First-principles data

[AM05] RuCo3GeSi3 (R3, rhombohedral), -3% biaxial strain in the (0001) plane, other dimensions held: density of states within about 0.2 eV of the Fermi level = 0.731 states/eV per atom